[DFT-r2SCAN] tetragonal Ir7Fe [P4/mmm]: mean atomic volume = 14 Å3/atom
[DFT-r2SCAN] orthorhombic Sn2Li [Cmce], spin-paired calculation: mean atomic volume = 23 Å3/atom
[vdW-DF-cx] rhombohedral HfInAgBr6 [R3]: mean atomic volume = 30 Å3/atom
[DFT-r2SCAN] LiPt2Zn [Fm-3m]: mean atomic volume = 13 Å3/atom
[DFT-r2SCAN] tetragonal IrMg6Ge2H6 [I4/mmm]: mean atomic volume = 14 Å3/atom
[DFT-r2SCAN] monoclinic Ti2Sm2O7: mean atomic volume = 12 Å3/atom
[DFT-r2SCAN] tetragonal MgLi5Se [P4/mmm]: mean atomic volume = 20 Å3/atom
[r²SCAN+rVV10] hexagonal TaIn2HgSe2 [P-6m2]: mean atomic volume = 24 Å3/atom
[DFT-r2SCAN] monoclinic Ga2SrAsH2 [C2], spin-paired calculation: mean atomic volume = 19 Å3/atom
[DFT-r2SCAN] elpasolite-type GaNaK2F6 [Fm-3m]: mean atomic volume = 14 Å3/atom
[DFT-r2SCAN] Ca3BiH4 [P4/mmm]: mean atomic volume = 17 Å3/atom
[DFT-r2SCAN] tetragonal GaLaSb2 [I-42d]: mean atomic volume = 28 Å3/atom